With LDA, we obtain for substitutional aluminum on the platinum site in delafossite CoO$_{2}$Pt (1/7 substitution) (remark: doubtful) an electronic DOS in a window of about ±0.4 eV centered on the Fermi energy of 0.298 states/eV per atom.
With HSE06+D3(BJ), we obtain for a sheet of dialuminum triselenide (Al$_{2}$Se$_{3}$) (P3m1) (3 monolayers) (remark: doubtful) a workfunction of 7.07 eV.
Calculations on Zn substituting for Pd (next to 6 Hg and 3 La) in LaPdHg (P31m) (1 in 9) with AM05 yield an electronic DOS in a window of about ±0.4 eV centered on the Fermi energy of 0.687 states/eV per atom.
With PBEsol, we obtain for the (11-20) surface of OsTlO3 (R-3) (10.9 Å film) a γ$_{surf}$ of 0.61 J/m².
Calculations on AgHgIS(010) (P2$_{1}$2$_{1}$2$_{1}$) (film 3.8 angstroms in thickness) with HSEsol yield an ionization energy of 6.42 eV.
Calculations on the (100) surface of AlBN2 (P-4m2) (4.2 Å film) with PBEsol yield a calculated smallest direct gap of 1.057 eV.
With SevenNet-l3i5 (machine-learned potential), we obtain for a neutral Sn vacancy (site 2 of 3) in Sn3GeO5 (P21) (36-atom cell, from the pure elements) a ΔE$_{f}$ of 1.67 eV.
With optB88-vdW, we obtain for a neutral Se-on-Pb antisite (site 4 of 4) in Pb8S5Se3 (P-1) (32-atom cell, from the pure elements) (remark: doubtful: it includes the strain energy of another functional's geometry) a ΔE$_{f}$ of 2.75 eV.
With HSE06, we obtain for a neutral tin-on-rhodium antisite in Rh$_{3}$SnSr$_{2}$ (R$\bar{3}$m) (cell size N$_{atoms}$ = 24) an electronic DOS in a window of about ±0.4 eV centered on the Fermi energy of 0.376 states/eV per atom.
With PBEsol+DMFT, we obtain for substitutional lithium on the manganese site in Cu3Au-type MnNi$_{3}$ (1/8 substitution) a maximum PM-phase persistent d-shell moment of 3.475 μ_B and a maximum equal-time d-shell moment of 3.650 μ_B.
With r2SCAN, we obtain for Pt substituting for Au in La2AuIn8 (P4/mmm) (1 in 4) a lattice parameter a of 4.804 Å, a unit-cell edge length c of 12.38 Å, an average nearest-neighbor distance at the 8-coordinate dopant site of 2.811 Å and a relative change in volume per atom of -0.725 %.
Calculations on Br$_{4}$Cs$_{2}$Pb (C2/m) with r2SCAN+D3(BJ) (remark: doubtful) yield an effective mass of electrons of 0.71 m_e.
With HISS, we obtain for AgAsO$_{3}$(10$\bar{1}$1) (R$\bar{3}$) (film 12.4 angstroms in thickness) an electron affinity χ of 4.71 eV.
Calculations on GeMo$_{3}$Si$_{5}$ (Imm2) with PET-OMAD-S (machine-learned potential) yield an enthalpy of formation of -0.53 eV/atom.
Calculations on Co$_{2}$Ir(001) (C2/m) (film 11.6 angstroms in thickness) with GAM (remark: doubtful) yield a workfunction of 4.89 eV.
Calculations on Rh$_{5}$Ta$_{4}$ (I4/mmm) with BEEF-vdW yield an electronic DOS in a window of about ±0.2 eV centered on the Fermi energy of 0.875 states/eV per atom.
With LDA, we obtain for PdPtS$_{6}$Si$_{2}$ (Cm) (remark: doubtful: it includes the strain energy of another functional's geometry) an enthalpy of formation of -0.63 eV/atom.
With PBEsol, we obtain for HfMn$_{2}$Nb(110) (Fm$\bar{3}$m) (film 6.5 angstroms in thickness) a workfunction of 4.46 eV.
Calculations on a neutral Sr vacancy (next to 4 Sn and 12 Zn) in Sr2Zn5Sn3 (P4mm) (30-atom cell) with r2SCAN+D3(BJ) yield an electronic DOS in a window of about ±0.4 eV centered on the Fermi energy of 0.283 states/eV per atom.
With HSE06, we obtain for a neutral tungsten-site vacancy in FeIr$_{6}$W (P4/mmm) (32-atom host supercell, chemical potentials taken from the elemental phases) (remark: doubtful: it includes the strain energy of another functional's geometry) a ΔE$_{f}$ of 5.23 eV.
Calculations on Ga$_{2}$SeSi(110) (I$\bar{4}$2d) (film 10.0 angstroms in thickness) with optPBE-vdW yield an electron affinity χ of 4.32 eV.
With HSE06, we obtain for GeN$_{2}$OTi(010) (Cc) (film 6.0 angstroms in thickness) a calculated smallest direct gap of 3.169 eV.
Calculations on a neutral scandium-site vacancy (4-fold site) in InNSc$_{2}$ (Cmcm) (cell size N$_{atoms}$ = 32) with MS-PBEl yield an electronic DOS in a window of about ±0.4 eV centered on the Fermi energy of 0.495 states/eV per atom.
Calculations on substitutional tin on the indium site in ordered In$_{0.5}$Al$_{0.5}$Bi (I$\bar{4}$2d) (1/8 substitution) with PBEsol yield a calculated ε(lowest unoccupied) − ε(highest occupied) of 0.000 eV.